We ran TASK on Fe₅Ga₂Sn (I4/mmm) and found that its magnetic moment is 1.58 μB per atom.

When BaZrPbO₅ (C2/c) (-1% equibiaxial strain in (100)) is calculated with MACE-MPA-0 (machine-learned potential), the volume is 17.1 Å3/atom.

When nickel(II) selenite (Pnma) (-3% equibiaxial strain in (001)) is calculated with DFT (PBEsol) (remark: not the ground state; doubtful), the me* is 1.93 m₀.

We ran rSCAN on PbGeSi₄N₈ (I4̄) and found that its me* is 0.45 m₀.